DFT results

Crystal	Symmetry	Case	Method	Remark	Result
Cd$_{3}$MgZn$_{2}$Te$_{6}$	P31m	-	DFT (PBEsol)	-	electron effective mass 0.09 m_0
Ti2Sn2S7Se	P3m1	Al substituting for Sn (site 2 of 2), 1 in 6	PBE+D3(BJ)	doubtful: the moment doesn't fit the electron count, so bands are partly filled on this k-mesh	total magnetic moment per cell 0.619 μB; maximum local spin moment 0.059 μB
ordered InGaMg$_{0.5}$Cd$_{0.5}$O$_{4}$	Cm	-	revPBE	doubtful: it includes the strain energy of another functional's geometry	ΔE$_{f}$ -1.59 eV per atom
NaBiSe2	Fd-3m	(001) surface, 6.0 Å film	HSE06@PBE	-	computed band gap 2.30 eV